{"compound": "BaIr3Si7", "space_group": "R-3c", "method": "r2SCAN", "reflectance (450 nm) [%]": 47, "reflectance (550 nm) [%]": 45, "reflectance (633 nm) [%]": 43, "reflectance (650 nm) [%]": 43}
{"compound": "Ba2 Ga5 In1 Sr3", "space_group": "P-6m2, #187", "method": "r2SCAN", "interband ε2 (3 eV)": 11, "interband ε2 (5 eV)": 5.6}
{"compound": "Ba6As3S", "space_group": "P21/c", "method": "r2SCAN+rVV10", "nearest neighbours (Ba–S) [Å]": 3.09, "nearest neighbours (Ba–As) [Å]": 3.15}
{"compound": "LiIrAg2H6", "space_group": "P-3m1", "method": "r2SCAN", "electron mass (in the ab plane) [m_e]": 0.51, "electron mass (along c) [m_e]": 0.55}